Q: What does HSE give for Sc₄RhCu₃ (P4/mmm)?
A: The density of states within about 0.2 eV of the Fermi level is 0.586 states/eV per atom.

Q: What does LDA give for Ag2In2GaSn3 (C222) (+2% biaxial strain in the (100) plane, other dimensions held) (remark: doubtful)?
A: The density of states within about 0.2 eV of the Fermi level is 0.350 states/eV per atom.

Q: What does r²SCAN give for CoNi₆Sb (P4/mmm) (+1% biaxial strain in the (110) plane)?
A: The density of states within about 0.2 eV of the Fermi level is 0.922 states/eV per atom, the spin polarisation near the Fermi level is -64.23 %, the largest spin moment on one atom is 2.093 μB, the energy relative to the unstrained cell is 2.274 meV/atom and the mean in-plane stress, positive in tension is 3.310 GPa.

Task: estimate the r²SCAN result for KCu₄S₃ (P4/mmm) (+1% biaxial strain in the (001) plane).
Answer: density of states within about 0.2 eV of the Fermi level 0.500 states/eV per atom

Q: What does TM give for AlMo₅ (Cmmm)?
A: The density of states within about 0.2 eV of the Fermi level is 0.827 states/eV per atom.

Q: What does GGA-PBEsol give for Ru₆CoAg (Pm-3)?
A: The density of states within about 0.2 eV of the Fermi level is 1.283 states/eV per atom, the spin polarisation near the Fermi level is 7.50 % and the largest spin moment on one atom is 1.299 μB.

Task: estimate the MS-PBEl result for RaMn2Bi2 (I4/mmm) (remark: not the ground state).
Answer: density of states within about 0.2 eV of the Fermi level 0.739 states/eV per atom, spin polarisation near the Fermi level -49.82 % and largest spin moment on one atom 4.059 μB

Task: estimate the r²SCAN result for CuCrTe2 (R-3m).
Answer: density of states within about 0.2 eV of the Fermi level 0.084 states/eV per atom, spin polarisation near the Fermi level 88.07 %, shear modulus (Hill average) 13.26 GPa, Young's modulus (Hill average) 36.55 GPa, elastic constant C11 67.34 GPa and elastic constant C12 22.89 GPa

Q: What does GGA-PBEsol give for ZnTaNi₂ (P4/mmm)?
A: The density of states within about 0.2 eV of the Fermi level is 0.594 states/eV per atom, the mean Fermi velocity is 4.275 10⁵ m/s, the shear modulus (Hill average) is 73.69 GPa, the Young's modulus (Hill average) is 196.3 GPa, the elastic constant C11 is 270.3 GPa and the elastic constant C12 is 153.1 GPa.

Q: What does HSE give for La₃In₂Ga (P-3m1) (-0.8% biaxial strain in the (11-20) plane)?
A: The density of states within about 0.2 eV of the Fermi level is 0.332 states/eV per atom, the energy relative to the unstrained cell is 1.381 meV/atom and the mean in-plane stress, positive in tension is -0.920 GPa.

Q: What does OFR2 give for Sc4CAs2 (I4/mmm)?
A: The density of states within about 0.2 eV of the Fermi level is 0.848 states/eV per atom.

Q: What does HLE17 give for CaNiSn (P4/nmm) (+2% uniaxial strain along [001], other dimensions held)?
A: The density of states within about 0.2 eV of the Fermi level is 0.736 states/eV per atom.